| Formula | Space group | Case | Functional | Remark | Result |
|---|---|---|---|---|---|
| interstitial O in amorphous In-Zn-O with an In/Zn atomic ratio of 2/1 | - | at a site where it relaxes in charge state 0 to a peroxide ion, with O–In bonds of 2.17 and 2.18 Å on one O and 2.14 and 2.26 Å on the other | HSE | a learned potential made the glass; not checked against measurements, and a related check on crystals missed; a single hole may be bound too weakly; one site in one model | trap depth Ec − Et (0/-1) 0.20 eV; trap depth Ec − Et (-1/-2) 0.98 eV; trap level Et − Ev (0/-1) 1.78 eV; trap level Et − Ev (-1/-2) 1.00 eV |
| polar orthorhombic (Pca21) Hf0.5Zr0.5O2 with Sc on 6.25% of the cation sites and compensating vacancies on 1.56% of the O sites | - | (001) film at -1% biaxial strain, one quasi-random Hf15Zr15Sc2O63 cell, uniform polarization reversal with the polar and spacer layers swapping roles | GGA-PBEsol | the same calculation in r2SCAN+rVV10 missed its lab check; real films switch at far lower fields | intrinsic coercive field from the maximum slope of the switching path, forward 11.4 MV/cm; intrinsic coercive field for backward switching, from the steepest slope of the energy path 10.4 MV/cm |
| thermal atomic layer deposition of Ru on Ru(0001) from RuH2(PF3)4 and H2, with RuH2(PF3)4 dosed first | - | doses: 10 Pa for 2 s then 100 Pa for 10 s, with 5 s purges | a mean-field microkinetic model on rev-vdW-DF2 (worse than guessing on published processes) | this model missed its lab check; no growth of Ru; that may be false, as this functional puts deposition too far uphill | net Ru GPC at 100 °C 0.15 atoms/nm² |
| low-density a-InGaZnO4 (ρ = 5.53 g/cm³) | - | metal with a share of the trapped electrons at interstitial H (charge -1; with two electrons trapped on metals) | LAK on r²SCAN geometries | such values missed their lab check, which had only other elements; a learned potential made the glass; some sites may ionize in a larger cell; some sites aren't minima in HSE06; most sites include a lasting rearrangement of the glass; most sites are probably less stable than at charge +1 | ¹¹⁵In C_Q magnitude (mean of the 5 sites with 5 O neighbors) 206 MHz |
| amorphous Ga-Zn mixed oxide with a molar Ga-to-Zn ratio of 1:2 | - | O atom (neighbours Ga at 1.86 Å (which has 5 O), Zn at 1.91 Å (4 O), Zn at 1.94 Å (4 O); 2.46 Å from the defect) at interstitial H (charge 0; as H on metal; nearest metals Zn at 1.8 Å, Zn at 1.8 Å, Zn at 2.0 Å, Zn at 2.6 Å and Ga at 2.8 Å) | r²SCAN | a learned potential made the glass; the structure isn't a minimum in HSE06; this form is never the stable one in HSE06 | ¹⁷O Fermi contact term -9.7 MHz; principal ¹⁷O hyperfine coupling constant of smallest magnitude 3.5 MHz; principal ¹⁷O hyperfine coupling constant of intermediate magnitude 3.6 MHz; principal value of A(¹⁷O) with the largest magnitude -36.3 MHz |
| free-standing graphene sheet with a six-atom vacancy (one ring), O substituted at its 6 edge sites and one H2O molecule on top | - | in the physisorbed state | r²SCAN+rVV10 | - | largest atomic shift in the 2D host lattice 0.02 Å; total spin moment Ms 0.00 μ_B |
| splitting of a free SbFBr2 molecule into neutral SbBr2 and F fragments | - | - | ωB97M-V//ωB97X-D3(BJ) | not checked against measurements | BDE(0 K) 4.50 eV |
| a-In–Ga–Zn–O with cation ratio In:Ga:Zn = 5:1:3 | - | O atom (neighbours In at 2.11 Å (which has 5 O), In at 2.15 Å (6 O), In at 2.31 Å (6 O)), defect-free quenched configuration #1, spectral broadening 1 eV, measured ZnO peak used as the energy calibration standard | r²SCAN with half a core hole | such values missed their lab check; a learned potential made the glass | oxygen K-edge XAS onset (0.25 Mb cross-section threshold) 531.15 eV; normalized first moment of the O K-edge XAS spectrum over 528–548 eV 537.92 eV; position of the 1st of 2 absorption peaks at the O K edge 533.4 eV; photon energy of O K-edge absorption peak 2 of 2 536.1 eV |
| P substituting for Ni at the Σ11 (113)[1-10] symmetric tilt grain boundary in fluorite NiSi2 | - | substituting on the most open Ni site, one solute atom per 0.72 nm² | r²SCAN | not checked against measurements | energy change on moving the solute from a substitutional site in bulk NiSi2 to the segregation site -0.97 eV |
| tantalum mononitride | #187 | titanium diffusing by the vacancy mechanism, substitutional on the Ta site, paired with V_Ta | r²SCAN | - | Q_Bader(Ti), lowest-energy state 1.62 e; m_Ti, lowest-energy state 0.08 μ_B; defect-induced volume change upon relaxation, lowest-energy state -5.9 Å3; minimum Ti-N distance in the ground state 2.19 Å; minimum Ti-Ta distance in the ground state 2.81 Å |
| polar o-phase (Pca21) ZrO2 (101) film with 8 layers of metal ions and vacuum on both sides | - | c as polar axis, both surfaces Cl-substituted, each with 1 × (2 Cl for one O) per 37 Å², P+ and P− faces as cut | PBEsol on r²SCAN+rVV10 geometries | not checked against measurements | bulk energy of the parent phase with respect to monoclinic P21/c bulk 52.3 meV per cation |
| amorphous SiO2 with 4.1 Si-CH3 per nm² | - | etch step (*O)3Si(CH3) + HF(g) + NH3(g) → (*O)2SiF(CH3) + *OH + NH3(g) (HF breaking the Si-O back bond, with NH3 as the proton's relay), at the Si that starts bonded to O at 1.61, O at 1.64, O at 1.66 and C at 1.84 Å, whose 1.66 Å bond breaks, 1.45 nm² cell | rev-vdW-DF2//r²SCAN+rVV10 | r2SCAN+rVV10 missed its lab check on barriers; may include the release of crowding strain; one patch of a glass that a learned potential made; one site of one small amorphous model | E_act (adsorbed reactants → TS) 0.34 eV; ΔE‡ measured from the separated reactants -0.86 eV; reverse barrier from the adsorbed products 1.48 eV |